Simulation summary

MnPd12Bi3 [Im-3m] | r2SCAN | volume: 16.6 Å³/atom